First-principles data

formula & case & functional & remark & result \\
\hline
aqueous Ge-Si scission with HF2⁻ as the etching species (GeH(SiH3)2-SiH3 cluster for SiGe) & reactants plus 3 explicit H2O, etchant conc. 1 M, direct non-adduct route & B3LYP-D4/C-PCM & this method missed its lab check; ωB97M-V's barriers for Ge and SiGe are far above those from measured etch rates & free energy difference at 25 °C between the two points that fix the ωB97M-V barrier (upper minus lower) 181.3 kJ mol⁻¹ \\
low-density amorphous InGaZnO4 (4.75 g/cm³) & In atom (bonded to 5 O at 2.07 to 2.23 Å), no defects, quench #2 & LAK on r2SCAN geometries & such values missed their lab check, which had only other elements; a learned potential made the glass; the sign means little, as η is near 1 & QCC C_Q for In-115 192 MHz \\